DFT results

RbFeVSe3 (P21/m) | r2SCAN | g(EF) 0.22 per eV per atom
Cs5IF4 (C2/m) | r2SCAN+rVV10 | hole effective mass along the b axis 0.47 m0
YAlSe3 (Pm) | r2SCAN+SOC | valence-band spin splitting 32 meV | spin splitting of the conduction band 0.00 meV | CB spin-splitting coefficient α 0.09 eV Å
Ba6RhIr (C2/m) | r2SCAN+rVV10 | C11 34.5 GPa | C12 5.9 GPa | C13 12.1 GPa | C22 16.1 GPa | C23 6.0 GPa | C33 32.3 GPa
Ni5Zn3 (Cmmm) | r2SCAN | real dielectric function ε1(633 nm) -9.7 | ε2 at 633 nm 18
Sr12Fe8O27 (P-1) | r2SCAN+U (remark: metallic, and in good metals electrons carry most of the heat) | K/G 1.76 | longitudinal wave velocity 6.62 km/s | sound velocity vT (shear mode) 3.76 km/s | average acoustic velocity 4.18 km/s | Debye temperature (ΘD) 532 K | κL,min 1.4 W/(m·K)
Hf2AgAu3 (P4mm) | r2SCAN | ρλ figure of merit along the worst transport axis 58.9 ×10⁻¹⁶ Ω m²
PdPt2Bi4 (C2/m) | r2SCAN+rVV10 | occupation n_6p per Bi atom 3.1 | occupied Bi 6p band centre relative to EF -3.32 eV
TaCo2B3 (Pnma) | r2SCAN | slope of ln(magnetic moment) vs. ln(volume) 2.87 | bulk modulus 292 GPa
Hf2PTe (P63/mmc) | r2SCAN | shear modulus μ 62.8 GPa | E 159 GPa | negative ratio of transverse to axial strain 0.27 | ρ_calc 10.3 g cm⁻³ | bulk modulus 113 GPa | Ranganathan–Ostoja-Starzewski anisotropy index 0.31
Ba2MgPd3As4 (P-4m2) | r2SCAN | ρλ figure of merit along the worst transport axis 60.3 ×10⁻¹⁶ Ω m²
SrBeAsH (P3m1) | r2SCAN | hydrostatic pressure coefficient of the energy gap -20.1 meV/GPa | calculated dE_g/d ln V 1.24 eV | calculated volume deformation potential of the minimum direct band gap -0.50 eV | bulk modulus 61.7 GPa
BaIn2Bi2 (P63/mmc) | r2SCAN+rVV10 | atomic volume 37.4 A^3/atom
skutterudite IrP3 | r2SCAN+SOC | Eg (r2SCAN+SOC) 0.36 eV
Ba3WO6 (P21/c) | r2SCAN | K/G 3.25 | longitudinal wave velocity 4.66 km/s | sound velocity vT (shear mode) 2.18 km/s | average acoustic velocity 2.45 km/s | Debye temperature (ΘD) 284 K | κL,min 0.76 W/(m·K)
ThHfCo2H6 (R-3m) | r2SCAN | average interband ε₂ between 800 and 2500 nm 10
NiAuF (Cmc21) | r2SCAN | magnitude of the spin contribution to the nickel magnetic moment in the presence of SOC 1.40 μ_B
Zr2TaRu (Imm2) | r2SCAN | occupation n_4d per Zr atom 3.1 | occupied Zr 4d band centre relative to EF -2.01 eV | occupation n_5d per Ta atom 4.0 | occupied Ta 5d band centre relative to EF -1.94 eV | occupation n_4d per Ru atom 7.3 | occupied Ru 4d band centre relative to EF -2.72 eV
RbSn (I41/acd) | r2SCAN+SOC | valence-band spin splitting 0.00 meV | spin-splitting coefficient αVB 0.00 eV Å | spin splitting of the conduction band 0.00 meV | CB spin-splitting coefficient α 0.00 eV Å
Ba4GeSi (R-3m) | r2SCAN | electron density-of-states effective mass 2.2 m0 | CB effective density of states at 300 K 8e+19 cm⁻³ | ΔE to next CB 0.32 eV | hole mass 0.83 m0 | m*_DOS,h 2.5 m0 | VB effective density of states at 300 K 9.8e+19 cm⁻³
NiHI3 (P-1) | r2SCAN+U+rVV10 | E_hull 41 meV/atom | ρ_calc 5.18 g cm⁻³ | heat of formation with spin-orbit effects included -0.115 eV atom⁻¹
TlMnPuBr6 (P-31c) | r2SCAN+U+rVV10 | Mn–Br nearest-neighbor distance 2.70 angstrom | Pu–Br nearest-neighbor distance 2.87 angstrom | Tl–Br nearest-neighbor distance 3.25 angstrom
TiMn3Co4 (Im-3m) | r2SCAN | CIELAB lightness 77 | a* -3 | CIELAB yellow-blue coordinate b* -4 | C* value in CIELAB color space 5
Rb2SrPu2O7 (I4/mmm) | r2SCAN | Pu–O nearest-neighbor distance 1.97 angstrom | Rb–O nearest-neighbor distance 2.85 angstrom | Sr–O nearest-neighbor distance 2.85 angstrom